Computed values

PdPtInPb in Cmcm / DFT (PBEsol) / shear modulus of elasticity 33 GPa / Young's modulus 90 GPa
cubic perovskite SrGeO₃ / r²SCAN+rVV10 / formation energy per atom -2.53 eV atom⁻¹
Zn3Ni2F14 in R-3 / r²SCAN+rVV10 / total magnetic moment per atom 0.00 μB/atom
Th₅N₄H₈ in P1̄, (001) slab / DFT (r2SCAN) / IP 4.29 eV